Simulation summary

When W on Y's site in YAl3N4 (Cm) (an ordered alloy) is calculated with r2SCAN, the nearest-neighbour W–N distance, charge state 0 is 1.95 Å and the W dopant offset from the lattice site at q = 0 is 0.25 Å.
We ran HSE06 on W on Al's site in Al7BN8 (Cm) (an ordered alloy, on the 4b site with 4 N neighbours at a mean 1.90 Å) and found that its nearest-neighbour W–N distance, charge state +3 is 1.81 Å, its W dopant offset from the lattice site at q = +3 is 0.13 Å, its nearest-neighbour W–N distance, charge state +2 is 1.81 Å, its W dopant offset from the lattice site at q = +2 is 0.16 Å, its nearest-neighbour W–N distance, charge state +1 is 1.92 Å and its W dopant offset from the lattice site at q = +1 is 0.21 Å.
We ran r2SCAN on W on Sc's site in ScAl7N8 (Cm) (an ordered alloy) and found that its nearest-neighbour W–N distance, charge state +3 is 1.86 Å, its W dopant offset from the lattice site at q = +3 is 0.01 Å, its nearest-neighbour W–N distance, charge state +1 is 1.97 Å and its W dopant offset from the lattice site at q = +1 is 0.13 Å.
When the W_i defect in sinoite (Si2ON2) is calculated with DD-RSH-CAM, the nearest-neighbour W–N distance, charge state -3 is 2.23 Å and the nearest-neighbour W–Si distance, charge state -4 is 2.33 Å.
We ran r2SCAN on the W_Al defect in w-AlN and found that its nearest-neighbour W–N distance, charge state +1 is 1.99 Å, its W dopant offset from the lattice site at q = +1 is 0.19 Å, its nearest-neighbour W–N distance, charge state -1 is 2.06 Å, its W dopant offset from the lattice site at q = -1 is 0.53 Å, its nearest-neighbour W–N distance, charge state -2 is 2.11 Å and its W dopant offset from the lattice site at q = -2 is 0.26 Å.
When W on B's site in BN (F-43m) is calculated with DD-RSH-CAM, the nearest-neighbour W–N distance, charge state +3 is 1.80 Å, the W dopant offset from the lattice site at q = +3 is 0.04 Å, the nearest-neighbour W–N distance, charge state +2 is 1.83 Å, the W dopant offset from the lattice site at q = +2 is 0.03 Å, the nearest-neighbour W–N distance, charge state +1 is 1.86 Å and the W dopant offset from the lattice site at q = +1 is 0.02 Å.